compound; space group; case; method; remark; result
Si2H6(ads) on TiSi2(111) (C54 phase, Si-terminated, precovered with CH3CH(CH3)O at 4.4 × 10¹⁴ cm⁻²); -; cell cross-section 1.36 nm^2; optB88-vdW//rev-vdW-DF2; "the search may have missed a lower arrangement of the layer; a rough estimate, and no saddle"; penetration barrier through the adlayer, relative to the gas-phase molecule 0.15 eV
the reaction cyclo[CH2CH2CH2CH2CH2CH2]* → cyclo[CH2CH2CH2CH2CH2CH]* + H* on Ir(211); -; -; harmonic transition-state theory on RPBE//rev-vdW-DF2; the reactant is unbound in this method, so this means little; "log₁₀ of the forward rate constant kf (s⁻¹) at 200 °C 8.4; log₁₀ of the forward rate constant kf (s⁻¹) at 300 °C 9.1; log₁₀ of the forward rate constant kf (s⁻¹) at 400 °C 9.7"
tetragonal MoSi2(112) slab with Si termination and a CH3 adsorbate layer; -; cell cross-section 1.24 nm^2; RPBE//rev-vdW-DF2; not checked against measurements; "average adsorption energy per adsorbate at a coverage of 0.8 nm⁻² (negative if bound) -2.48 eV; average adsorption energy per adsorbate at a coverage of 3.2 nm⁻² (negative if bound) -2.39 eV; average adsorption energy per adsorbate at a coverage of 4.8 nm⁻² (negative if bound) -2.31 eV"
first intermediate in the aqueous cleavage of the Si-Si bond of SiH2-SiH2 in the ring SiH2(SiH2)4 (a cluster model of amorphous silicon) by HF2⁻; -; "3 further explicit waters, etchant at 1 mol/L, associative path; at this point: adduct"; B3LYP-D4/C-PCM; -; "r(Si–Si_leaving) 2.339 Å; new Si–F bond length 1.900 Å; new bond–leaving group bond angle 94 deg"
amorphous InGaZnO4 with 6.9 OH per nm²; -; "reaction O-H* + O-Ta(NMe2)4* → (O)2Ta(NMe2)3* + HNMe2 (later ligand exchange; following O-H* + Ta(NMe2)5 → O-Ta(NMe2)4* + HNMe2; the grafted Ta is bonded to two O of the surface), 1.16 nm² cell"; transition-state theory on rev-vdW-DF2//r²SCAN+rVV10; "r2SCAN+rVV10 missed its lab check on barriers; a higher saddle may lie on the way; one patch of a glass that a learned potential made; the products lie above the transition state"; "log10 k (k in s⁻¹) at 100 °C 0.1; log10 k (k in s⁻¹) at 200 °C 2.6; log10 k (k in s⁻¹) at 300 °C 4.3; log10 k (k in s⁻¹) at 400 °C 5.4"
zinc-blende GaAs; F-43m; interstitial Cu, charge +1, no free-carrier scattering, 1e20 defects/cm³; HSE06 (partly with r²SCAN force constants) + T-matrix and Boltzmann transport; "the same calculation in r2SCAN missed its lab check on dopants that give free carriers; the defect's scattering is probably a little low; rough, as it relaxed to another structure than r2SCAN's; that move may be an artifact of one k-point"; "average phonon-defect scattering rate at 0.5 THz due to force-constant changes only 0.026 ns⁻¹; average phonon-defect scattering rate at 1 THz due to force-constant changes only 0.61 ns⁻¹; average phonon-defect scattering rate at 1.5 THz due to force-constant changes only 8.7 ns⁻¹; average phonon-defect scattering rate at 2 THz due to force-constant changes only 73 ns⁻¹; average phonon-defect scattering rate at 3 THz due to force-constant changes only 20 ns⁻¹; average phonon-defect scattering rate at 4 THz due to force-constant changes only 13 ns⁻¹"
CdTe; F-43m; intrinsic stacking fault on (111), under 2% compressive biaxial strain in the plane, repeated every 42 Å; HSE06 on r²SCAN geometries; not checked against measurements; calculated bandgap of the fault-free crystal 1.505 eV
amorphous SiO2 with 4.1 OH per nm²; -; reaction OH* + PhCOOH → C7H5O2* + H2O (PhCOOH = benzoic acid), 1.45 nm² cell; HSE06-D3(BJ)//r²SCAN+rVV10; "not checked against measurements; one patch of a glass that a learned potential made; the slab has a lower form"; "adsorbed-product state energy with respect to the isolated reactants -0.93 eV; E(separated products) − E(separated reactants) -0.27 eV; energy of desorption of the volatile product 0.66 eV"
amorphous Ga-Zn mixed oxide with a molar Ga-to-Zn ratio of 5:1; -; "O atom (neighbours Ga at 1.85 Å (which has 3 O), Ga at 1.85 Å (4 O), Zn at 1.94 Å (3 O); 2.44 Å from the defect) at an O vacancy (charge +1; the missing O was bonded to 3 Ga and 1 Zn; nearest metals Ga at 1.6 Å, Zn at 2.2 Å, Ga at 2.5 Å, Ga at 2.5 Å and Ga at 3.2 Å)"; HSE06 on r²SCAN geometries; "not checked against measurements; a learned potential made the glass; this form is never the stable one in HSE06"; "¹⁷O isotropic hyperfine coupling constant -82.0 MHz; ¹⁷O hyperfine principal value (smallest in magnitude) -70.0 MHz; ¹⁷O hyperfine principal value (intermediate in magnitude) -71.0 MHz; ¹⁷O hyperfine tensor eigenvalue of greatest magnitude -105 MHz"
bare tungsten(110); -; "reaction C4H12NSi* + H2 → C4H13NSi + H* at a full inhibitor layer of bis(dimethylamino)dimethylsilane (bound by SiMe2(NMe2)2 → SiC4H12N* + C2H6N*; 1.3 per nm²), lateral cell area 1.48 nm², under 10 Pa of gas"; transition-state theory on rev-vdW-DF2//r²SCAN+rVV10; "r2SCAN+rVV10 missed its lab check on layers' densities and losses; the products lie above the transition state; the saddle covers only an earlier part of the step; the saddle may be that of another motion"; "Arrhenius activation energy Ea with the adsorbed state as initial state, T = 250 °C 0.24 eV; log10[k(250 °C)/s⁻¹] for the adsorbed precursor state reacting 7.7; log10 of the reactive sticking probability at 250 °C -9.2"
amorphous HfO2 with 6.7 OH per nm²; -; "reaction O-H* + HfCp2Cl2 → O-Hf(C5H5)2Cl* + HCl (HfCp2Cl2 = dichlorobis(cyclopentadienyl)hafnium) at a full inhibitor layer of (dimethylamino)trimethylsilane (bound by SiMe3(NMe2) + H* → SiC3H9* + C2H7N; 2.5 per nm²), 1.19 nm² cell"; ωB97M-V//r²SCAN+rVV10; "not checked against measurements; one patch of a glass that a learned potential made"; "energy of the transition state with respect to the separated reactants 1.01 eV; activation energy from the adsorbed state 1.96 eV; ΔETS, inhibited minus uninhibited surface, each at its best site 1.62 eV; E(separated products) − E(separated reactants) 1.68 eV"
Y2Si2O7 glass; -; reaction Si-O + H2O → Si-OH + H-O of one molecule with one Si-O bond, single reaction site chosen for low E_product, 1.7 Å bond, first shell of attacked Si: 4 O, of leaving O: 2 Si and 1 Y, θ at O = 128° and 139° relative to the bond; rev-vdW-DF2 on r²SCAN+rVV10 geometries; "barely checked against measurements; a learned potential made the glass; other bonds change too; probably about 0.2 eV too low, to judge by coupled cluster on molecules; the search is unsure in glasses with a metal; the highest of 3 saddles; the H passes by way of another atom"; TS energy (relative to the isolated molecule and bare glass) 1.24 eV
AlCl3(ads) on clean Ni(100); -; molecular adsorption, coverage 1.04 nm⁻²; rev-vdW-DF2; "the same calculation in r2SCAN+rVV10 missed its lab check; at best metastable, as a reacted form is lower in r2SCAN+rVV10"; adsorption energy relative to ½ Al2Cl6 -1.54 eV
bis(1-dimethylamino-2-propoxo)copper adsorbed on hydroxylated α-Al2O3(0001), with 15.3 bridging OH per nm²; -; molecular adsorption, coverage 0.73 nm⁻²; r²SCAN+rVV10; not checked against measurements; adsorption energy (negative if bound) -1.49 eV
wurtzite AlN alloyed with Zn and Hf at 12.5% and 12.5% of the cation sites, respectively; -; 0 GPa, Al36Zn6Hf6N48 quasirandom supercell, single configuration, one polar domain; PBEsol; not checked against measurements; "C11 321 GPa; C12 142 GPa; C13 121 GPa; C33 250 GPa; C44 93 GPa"
elementary step CHCCH* + * → CHC* + CH* on Ru(10-11); -; -; rev-vdW-DF2; "this method missed its lab check; no saddle, as the path falls straight to the products"; barrier along the proposed path, relative to the adsorbed reactant 0.76 eV
clean anatase TiO2(101) surface; -; ordered monolayer of the sulfonic acid C6H6O3S (R-SO3H → RSO3* + H*, R = phenyl, H* on a surface anion), 5.17 × 10¹⁴ molecules/cm², 2 per cell; r²SCAN+rVV10 on rev-vdW-DF2 geometries; "this kind of calculation missed its lab check; such changes were mostly too negative"; ΔΦ (vacuum level shift, no band bending) -1.27 eV
gaseous Zr(OiPr)4; -; name: tetraisopropoxozirconium; ωB97M-V//ωB97X-D3(BJ); -; "proportion of O 2p character in the vertically ionised molecular orbital 74 %; proportion of H 1s character in the vertically ionised molecular orbital 13 %; proportion of C 2p character in the vertically ionised molecular orbital 11 %; r_rms of the orbital vacated on vertical ionisation 2.4 Å"
gas-phase oxidative addition Ru(Me-amd)2(CO) + H2 → RuH2(Me-amd)2(CO); -; Me-amd: N,N'-dimethylacetamidinate; ωB97X-D3(BJ); a species has a lower, rearranged form; "molar reaction entropy ΔrS at T = 298 K and p = 1 bar -123.1 J/(mol K); zero-point vibrational energy contribution to the heat of reaction 17.3 kJ/mol"
SiO2/4H-SiC (polar faces); -; "O atom (bonded to 1 H at 0.96 Å and 1 Si at 1.60 Å with an angle of 119°; 4.8 Å from the defect's centre; 3.5 Å into the amorphous SiO2 from the interface at the Si face (0001) of 4H-SiC) at an O vacancy (charge 0; 3.8 Å into the amorphous SiO2 from the interface at the C face (000-1) of 4H-SiC) in a stack"; r²SCAN ΔSCF on HSE06 geometries; "atoms' shifts narrowly missed their lab check; one small model of the interface"; O 1s core-level shift with respect to the mean binding energy in the interior of a-SiO2 without the defect -0.30 eV
amorphous Ga-Zn mixed oxide with a molar Ga-to-Zn ratio of 1:5; -; "H atom (of a hydroxyl; nearest O at 0.985 and 1.79 Å; its O has Ga at 1.92 Å (which has 4 O), Zn at 2.01 Å (4 O)) at interstitial H (charge -1; as a hydroxyl; nearest metals Ga at 2.4 Å, Zn at 2.5 Å, Zn at 2.5 Å, Zn at 2.6 Å and Zn at 3.0 Å)"; r2SCAN; "such values missed their lab check, which had only other elements; a learned potential made the glass; it may ionize in a larger cell; metals trap two of the electrons, and in HSE06 such forms are almost never as stable as charge +1; includes a lasting rearrangement of the glass"; "electric quadrupole coupling constant C_Q of the ²H nucleus 0.230 MHz; η (EFG) 0.03"
CH3N(C)CH3 on the Al/Co-terminated (110) surface of CoAl; -; -; rev-vdW-DF2; this method missed its lab check; formation energy taking CH4(g), NH3(g) and H2(g) as reference states 1.98 eV
amorphous 3:2:1 indium-gallium-zinc oxide; -; "O atom (bonded to 3 In; 3.13 Å from the defect) at an O vacancy holding one H (charge -1; as H on metal; the missing O was bonded to 2 In, 1 Ga and 1 Zn; nearest metals Ga at 2.1 Å, In at 2.1 Å, Zn at 2.4 Å, In at 2.5 Å and In at 3.6 Å)"; HSE06 on r²SCAN geometries; "such values missed their lab check; a learned potential made the glass; metals trap two of the electrons, and in HSE06 such forms are almost never as stable as charge +1; includes a lasting rearrangement of the glass"; C_Q(¹⁷O) 4.79 MHz
Si(111) covered by 1 ML Cl (one per top Si atom); -; removal of one surface atom as SiCl(g), 1.15 nm^2 surface supercell; RPBE//r²SCAN+rVV10; "not checked against measurements; an upper bound"; removal energy at the easiest site found, with any ligands taken from the surface 4.87 eV
gas-phase dissociative ionization e⁻ + AlMe2 → AlMe⁺ + CH3 + 2 e⁻; -; -; PBE0-D3(BJ)//ωB97X-D3(BJ); not checked against measurements; 0 K thermochemical threshold energy 9.62 eV
the gas-phase ion-pair formation e⁻ + AlF3(thf) → AlF3⁻ + THF⁺ + e⁻; -; thf: tetrahydrofuran; ωB97M-V//ωB97X-D3(BJ); not checked against measurements; 0 K thermochemical threshold energy 10.06 eV
cubic Ru9Zn7Sb8; Fm-3m; r2SCAN-relaxed structure; PBEsol + Boltzmann transport with a constant mean free path; not checked against measurements; "three-axis average of the transverse orbital MR at a field-mean free path product of 100 T nm 2.4 %; three-axis average of the transverse orbital MR at a field-mean free path product of 1000 T nm 74 %; longitudinal orbital MR ratio [ρ(B) − ρ(0)]/ρ(0) at Bℓ = 100 T nm, three-axis mean 1.6 %; longitudinal orbital MR ratio [ρ(B) − ρ(0)]/ρ(0) at Bℓ = 1000 T nm, three-axis mean 30 %"
gas-phase insertion MoH2Cp2 + SiH2 → MoH(SiH3)Cp2; -; -; PW6B95-D3(BJ)//ωB97X-D3(BJ); the same calculation in ωB97M-V missed its lab check on activation energies; enthalpy barrier at 298 K with respect to the free reactants on the singlet potential energy surface -93.6 kJ/mol
CH3CCH on Cu(111); -; -; RPBE//rev-vdW-DF2; the same calculation in rev-vdW-DF2 missed its lab check on binding energies; "free energy of adsorption with harmonic vibrational contributions at 200 °C and 10 Pa 0.77 eV; free energy of adsorption with harmonic vibrational contributions at 300 °C and 10 Pa 1.03 eV; free energy of adsorption with harmonic vibrational contributions at 400 °C and 10 Pa 1.28 eV"
free-standing (111) slab of nonpolar orthorhombic (Pbcn) ZrO2 with 8 cation layers; -; Miller indices referred to a 5.0 × 5.6 × 5.2 Å cell, clean surface; r²SCAN+rVV10; "not checked against measurements; the Pbcn crystal isn't quite a minimum; it may have no barrier to the lower form; only metastable; the k-mesh can miss a band edge"; "mean ionization potential (IP) of the top and bottom surfaces 7.04 eV; χ (mean of both faces) 2.58 eV; calculated E_gap (counting any surface states) 4.46 eV"
thermal ALD of RuAl on Al-terminated RuAl(100) from Ru(tmm)(CO)3, then Al(CH3)3; -; doses: 10 Pa for 2 s then 100 Pa for 10 s, with 5 s purges, tmm: trimethylenemethane; a mean-field microkinetic model on RPBE//rev-vdW-DF2 (worse than guessing on published processes); "this model missed its lab check; growth from the precursor alone may be false; the model has no sink for the precursor's carbon, so any that stays limits growth; no growth of RuAl, with solid C favoured; that may be false, as this functional puts deposition too far uphill"; "net Al gain per ALD cycle at a substrate temperature of 200 °C 0.00 atoms/nm²; net Ru gain per ALD cycle at a substrate temperature of 200 °C 0.00 atoms/nm²"
Cl on O's site in amorphous In-Ga-Zn oxide (In:Ga:Zn = 1:4:1); -; at an O site originally bonded to Ga at 1.83 Å, Ga at 1.87 Å, In at 2.25 Å, Fermi level at the conduction band minimum, against ½Cl2 and ½O2; HISS; "a learned potential made the glass; not checked against measurements; one site in one model"; "formation energy of the defect in the +1 charge state 2.64 eV; formation energy of the defect in the -1 charge state 3.05 eV"